Simulation summary

formula & space group & method & remark & heat of formation [eV/atom] \\
\hline
AuBa$_2$As & Fm$\bar{3}$m & BEEF-vdW & - & -1.0 \\
ZnCu$_2$GeSeS$_2$Te & Cm & HSE06 hybrid DFT & doubtful: it includes the strain energy of another functional's geometry & -0.4 \\
In$_2$B$_3$P$_2$Sb$_3$ & Imm2 & GGA-PBEsol & - & 0.3 \\
Zn$_2$AuTa$_3$ & P4/mmm & PET-OMat-S (machine-learned potential) & - & 0.0 \\